DFT results

[r2SCAN meta-GGA] AcHf2N3 [P-3m1]: E_f = -1.69 eV/atom
[HSE06 hybrid DFT] CaZn4Se5 [P3m1]: calculated band-gap energy = 0.72 eV
[the bands' velocities (r2SCAN, with PBEsol's spin-orbit correction)] BaLaPb [I4/mmm]: Drude plasma frequency calculated with r2SCAN = 1.66 eV
[r2SCAN meta-GGA] KDyTe2 [R-3m], (0001) slab: surface energy = 0.42 J/m^2
[Eliashberg theory (on r2SCAN's linear response, with PBEsol's spin-orbit correction)] BaPd4Bi2 [I4/mcm]: intrinsic coherence length ξ0 (r²SCAN, SOC-corrected where applicable) = 114 nm, λ × mean-squared phonon energy from r2SCAN (SOC correction included, if any) = 52 meV², α²F-weighted log-average phonon energy from r2SCAN, including any correction for SOC = 5.1 meV
[r2SCAN meta-GGA] Ag2MgSnTe4 [I-42m]: magnetic moment = 0.00 Bohr magnetons per atom
[r2SCAN meta-GGA] NdCoAl4 [Pmma], (102) slab, no spin: surface energy = 1.49 J/m^2
[r2SCAN meta-GGA] Sr2CoAl8 [P4/mmm]: transport spin polarisation Pt (negative for minority spin) = 0.00 %, smallest principal plasma frequency = 2.31 eV, free-carrier plasma frequency along the direction where it is highest = 4.69 eV, ρλ = 19.8 10⁻¹⁶ Ω m², best-axis ρλ product = 14.9 10⁻¹⁶ Ω m², resistivity × electron MFP, worst axis = 55.3 10⁻¹⁶ Ω m²
[r2SCAN meta-GGA] Sc5Ru [C2/m]: modulus of elasticity in shear = 39 GPa, Young's modulus = 97 GPa
[r2SCAN meta-GGA] Y3Ni4Ga4 [Immm]: ratio of the two largest principal plasma energies (smaller/larger) = 0.77, integrated solar absorptance A_sol of an optically flat surface = 39 %, visible light transmittance of a film 10 nm thick = 31 %, localised surface plasmon Q factor (−ε1/ε2) for 633 nm light = 0.27, reflectivity at 633 nm = 55 %, ΔR between polarizations at 633 nm = 7 points
[derived from AMSET without the carriers' screening of phonons (r2SCAN's bands fitted to HSE06's, with spin-orbit coupling), and from the phonons' Boltzmann equation (r2SCAN)] Ba3W2O9 [R-3c]: maximum n-type thermoelectric figure of merit at 900 K (κL scaled from 300 K) = 0.073
[r2SCAN meta-GGA] stannite-type Cu2ZnSiTe4: magnetic moment = 0.00 Bohr magnetons per atom
[r2SCAN+rVV10] SrWN3 [P21/c], (010) slab (remark: may be polar): surface energy = 0.90 J/m^2
[HSE06 hybrid DFT] BaLu2O4 [Pnma]: calculated min. direct gap = 4.70 eV
[AMSET without the carriers' screening of phonons (r2SCAN's bands fitted to HSE06's, with spin-orbit coupling)] Ag2MgSiTe4 [I-4]: AMSET-predicted Seebeck coefficient α at 600 K for 10¹⁹ cm⁻³ electron doping = -315 μV K⁻¹, intrinsic electron–polar-phonon scattering rate at 600 K = 61.5 per ps
[r2SCAN meta-GGA] Fe3Pd8 [C2/m], (113) surface: surface energy = 1.60 J/m^2
[derived from AMSET without the carriers' screening of phonons (r2SCAN's bands fitted to HSE06's, with spin-orbit coupling), and from the phonons' Boltzmann equation (r2SCAN+rVV10)] Cs3NaS2 [P21/m], temperature: 300: maximum n-type thermoelectric figure of merit at 600 K (κL scaled from 300 K) = 0.211
[HSE06 hybrid DFT] BiScO4 [Cmmm]: calculated min. direct gap = 1.73 eV
[HSE06 hybrid DFT] double perovskite LiLa2NbO6: magnetic moment = 0.00 Bohr magnetons per atom
[r2SCAN meta-GGA] Y2FeSi2 [C2/m]: bulk modulus B0 = 93 GPa
[HSE06 hybrid DFT] SrSnBr4 [C2/m]: E_f = -1.55 eV/atom
[Slack's formula on r2SCAN's elastic constants] AgMoO2(AsO4) [P212121]: κL (Slack, 300 K) = 1.0 W/m·K
[HSE06 hybrid DFT] RbKSbF5 [Cmcm] (remark: without LO-TO splitting): maximum zone-center phonon frequency (no LO-TO splitting) = 540 1/cm
[r2SCAN meta-GGA] Ba6PtAg [C2]: E_f = -0.35 eV/atom
[HSE06 hybrid DFT] chalcopyrite copper gallium diselenide [I-42d]: calculated band-gap energy = 1.41 eV [expt.: band gap 1.7 eV (chalcopyrite)]
[HSE06 hybrid DFT] Zn2SnSiN4 [Pmn21]: largest principal value of the lattice thermal conductivity tensor at 300 K (HSE06, phonon BTE) = 43.43 W/m·K
[r2SCAN meta-GGA] Cu2ZnSiS4 [Pmn21]: magnetic moment = 0.00 Bohr magnetons per atom
[r2SCAN meta-GGA] Y2Cu2In [P4/mbm], (201) slab: electron work function = 3.46 eV
[r2SCAN meta-GGA] Ho2Pt8B [Amm2]: E_f = -0.82 eV/atom
[r2SCAN meta-GGA] Al2GeS [I-42d]: density = 3.01 g/cc, energy above the lowest-energy combination of other phases = 41 meV atom⁻¹, cohesive energy per atom = 4.01 eV/atom
[r2SCAN meta-GGA] V6Mo [R-3], (4-3-11) surface: electron work function = 3.66 eV
[r2SCAN+rVV10] Nb2VB6 [P6/mmm]: modulus of elasticity in shear = 227 GPa, Young's modulus = 544 GPa